{"formula": "Mo3B2", "sg": "P4/mbm", "case": "Zr substituting for Mo (12-fold site), 1 in 18", "xc": "rMS-RPBEl", "density of states within about 0.4 eV of the Fermi energy [states/eV per atom]": 0.515}
{"formula": "Ba2Au4Sn3Sb", "sg": "C222", "case": "Ag(Au) defect (site 1 of 3), site fraction 1/12", "xc": "r2SCAN", "density of states within about 0.4 eV of the Fermi energy [states/eV per atom]": 0.434}